Within PBEsol, hexagonal Hf<sub>3</sub>Ge<sub>3</sub>N<sub>8</sub> (P-6) is found to have an average volume per atom of 14.5 Å3/atom.
orthorhombic SnMoO<sub>4</sub> (Cmmm) (+1.5% biaxial strain in the (001) plane, other dimensions held) was studied in PBE, where its mean distance to the closest neighbouring atom equals 2.066 Å, its shortest Sn nearest-neighbour distance equals 2.111 Å and its largest Sn–ligand distance in the first coordination shell equals 2.150 Å.
Within mBJ, spinel cobalt rhodite (-1% biaxial strain in the (001) plane) is found to have a total magnetic moment per atom of 0.00 μB/atom.
Within PET-OMat-S (machine-learned potential), tetragonal Rb<sub>3</sub>TaSe<sub>4</sub> (I-42m) (remark: without LO-TO splitting) is found to have a highest-frequency Γ mode without LO–TO splitting of 265 cm⁻¹.
Zr2TaNb2N5 (R3m) was studied in PET-OMAD-S (machine-learned potential), where its average volume per atom equals 11.0 Å3/atom.
Within PBE, LaLuAl2O6 (I-42m) (+2.4% uniaxial strain along [001]) is found to have an a-axis lattice constant of 5.251 Å, a unit-cell parameter c of 7.744 Å, a ρ<sub>calc</sub> of 7.213 g/cm3, a mean distance to the closest neighbouring atom of 2.015 Å, a shortest Al nearest-neighbour distance of 1.910 Å and a largest Al–ligand distance in the first coordination shell of 1.936 Å.
Within WC, Cu3Au-type MnPd<sub>3</sub> is found to have a total magnetic moment per atom of 1.09 μB/atom.
A nanosheet of HfSSe (+1.6% uniaxial strain along a shortest lattice vector) was studied in PBEsol (remark: doubtful), where its CBM effective mass equals 0.35 m₀.
Within PET-MAD-S 1.6+D3(BJ) (machine-learned potential), As4S4TeSe (Imm2) (+3% uniaxial strain along [100], other dimensions held) is found to have a strain energy per atom of 4.926 meV/atom and a uniaxial stress σ (positive in tension) of 1.778 GPa.
monoclinic ordered Hf<sub>0.5</sub>Zr<sub>0.25</sub>Ti<sub>0.25</sub>N (Cm) (+1.6% biaxial strain in the (001) plane) was studied in PBE, where its DOS within ~0.2 eV of E<sub>F</sub> equals 0.396 states/eV per atom, its strain energy per atom equals 8.689 meV/atom and its average in-plane stress (tensile positive) equals 7.938 GPa.
Ba4Bi3 (I-43d) (on the lattice of Sr4Bi3) was studied in PBEsol, where its calculated band gap equals 0.00 eV.
trigonal lithium hexafluoromanganate(IV) (Li<sub>2</sub>MnF<sub>6</sub>) (P-3m1) was studied in r²SCAN, where its total magnetic moment per atom equals 0.33 μB/atom.
Within PBEsol, CdHgS2 (P-4m2) (remark: without LO-TO splitting) is found to have a highest-frequency Γ mode without LO–TO splitting of 279 cm⁻¹.
Within CHGNet 0.3.0+D3(BJ) (machine-learned potential), berlinite (aluminum phosphate) (-0.8% biaxial strain in the (0001) plane) is found to have a strain energy per atom of 0.195 meV/atom and an average in-plane stress (tensile positive) of -0.362 GPa.
Within r²SCAN, TiRe7 (P2/m) is found to have an average volume per atom of 14.8 Å3/atom.
Cs3BrI2 (P4/mmm) was studied in MACE-MPA-0 (machine-learned potential), where its formation energy from the elements equals -1.73 eV atom⁻¹.